Computed values

We ran rVV10 on Cu2ZrS3 (space group P21/m) (remark: without LO-TO splitting) and found that its highest-frequency Γ mode without LO–TO splitting is 376 1/cm.

We ran DFT-PBEsol on Pb<sub>2</sub>Hg<sub>3</sub>SSe<sub>4</sub> (space group R3m, #160) and found that its hole effective mass (harmonic mean over directions) is 0.604 m₀.

We ran MACE-MPA-0 (machine-learned potential) on CuAgSb2N4 (space group I-4) and found that its G<sub>Hill</sub> is 14.01 GPa, its modulus of elasticity (Hill average) is 40.22 GPa, its stiffness matrix element C11 is 120.0 GPa, its stiffness matrix element C12 is 104.8 GPa, its stiffness matrix element C13 is 93.64 GPa and its stiffness matrix element C33 is 116.0 GPa.

When Sn<sub>4</sub>S<sub>6</sub>SeTe (space group R3m, #160) (+5.4% shear strain between [11-20] and [0001]) is calculated with hybrid DFT (HSE06), the computed lowest direct band-gap energy E<sub>dir</sub> is 0.883 eV, the total energy per atom referenced to zero strain is 5.972 meV per atom and the stress in shear is 1.375 GPa.

We ran DFT-PBEsol on PtIr<sub>2</sub>Ge<sub>4</sub> (space group R-3m, #166) and found that its atomic volume is 17 Å^3/atom.

When BePbSn2As4 (space group I-4) is calculated with DFT (r2SCAN), the computed band gap is 0.0 eV.

We ran DFT-PBEsol on Al<sub>8</sub>AsP<sub>3</sub>Sb<sub>4</sub> (space group C2, #5) and found that its hole effective mass (harmonic mean over directions) is 0.273 m₀.

When Nb<sub>6</sub>FeRh (space group Pm-3, #200) is calculated with DFT (r2SCAN), the mean density of states in a window of roughly ±0.2 eV centred on E<sub>F</sub> is 0.650 states/eV per atom, the G<sub>Hill</sub> is 87.10 GPa, the modulus of elasticity (Hill average) is 229.8 GPa, the stiffness matrix element C11 is 402.1 GPa, the stiffness matrix element C12 is 116.2 GPa and the stiffness matrix element C44 is 61.79 GPa.

When Pb2NbIrO6 (space group Fm-3m) is calculated with DFT (r2SCAN), the atomic volume is 13 Å^3/atom.

When Pd<sub>3</sub>Si<sub>4</sub> (space group R-3m, #166) is calculated with MACE-MPA-0 (machine-learned potential), the atomic volume is 16 Å^3/atom.

We ran PET-OMAD-S (machine-learned potential) on ZnInGeN<sub>3</sub> (space group Cc, #9) and found that its G<sub>Hill</sub> is 74.60 GPa, its modulus of elasticity (Hill average) is 193.0 GPa, its isotropic Poisson ratio (VRH) is 0.293, its aggregate compressional wave velocity V<sub>P</sub> is 6.280 km s⁻¹, its speed of sound (shear waves, polycrystal) is 3.396 km s⁻¹ and its Debye temperature from elastic constants is 484.7 K.

When Pb3SnSeSTe2 (space group Cm, No. 8) is calculated with r2SCAN+rVV10, the computed band gap is 0.7 eV.

When Ga<sub>2</sub>InNAs<sub>2</sub> (space group P3m1, #156) is calculated with DFT (r2SCAN) (remark: doubtful: the result may have an error that comes from the set-up or the analysis), the mean distance between the In site and its first-shell neighbors is 2.472 angstrom.

We ran DFT (r2SCAN) on UNi2P2O10 (space group P-1) (remark: doubtful) and found that its hole effective mass (harmonic mean over directions) is 5.534 m₀.

We ran PBEsol+D3 on MgAg<sub>2</sub>GeS<sub>4</sub> (space group I-42m, #121) and found that its effective mass of electrons is 0.18 m₀.

We ran DFT-PBEsol on Nd2Co2Al (space group Immm) (remark: doubtful) and found that its longest Co bond length in the first coordination shell is 2.924 angstrom.

We ran HSEsol on ScInSe<sub>3</sub> (space group R3m, #160) and found that its computed lowest direct band-gap energy E<sub>dir</sub> is 1.730 eV.

We ran hybrid DFT (HSE06) on Fr<sub>2</sub>NiF<sub>6</sub> (space group Fm-3m, #225) (+1.5% biaxial strain in the (001) plane, other dimensions held) (remark: doubtful) and found that its effective mass of electrons is 5.29 m₀.

When Fe<sub>5</sub>AlSi<sub>4</sub> (space group P4/mmm, #123) is calculated with DFT-PBEsol, the mean density of states in a window of roughly ±0.2 eV centred on E<sub>F</sub> is 0.348 states/eV per atom.

When ZrPt<sub>4</sub>Au<sub>4</sub> (space group I4/mmm, #139) (+1.5% shear strain between [100] and [001]) is calculated with EAM (force field), the total energy per atom referenced to zero strain is 0.390 meV per atom and the stress in shear is 0.497 GPa.

We ran DFT (r2SCAN) on V3Ag (space group Pm-3m) and found that its a-axis lattice constant is 3.854 angstrom, its calculated density is 7.564 g/cm3 and its average distance from each atom to its closest neighbor is 2.725 angstrom.

We ran PBEsol+SOC on Sc<sub>2</sub>MnZn (space group Cmmm, #65) (spins parallel) and found that its mean density of states in a window of roughly ±0.4 eV centred on E<sub>F</sub> is 1.103 states/eV per atom, its largest local magnetic moment (spin contribution) is 1.934 μ_B and its largest absolute orbital contribution to an atom's magnetic moment is 0.025 μ_B.

We ran DFT (r2SCAN) on pyrochlore Bi2Sn2O7 (space group Fd-3m) (-2% biaxial strain in the (110) plane) and found that its atomic volume is 13 Å^3/atom.

When copper(II) hexafluorozirconate (space group P-3, #147) is calculated with hybrid DFT (HSE06), the largest local magnetic moment (spin contribution) is 0.863 μ_B.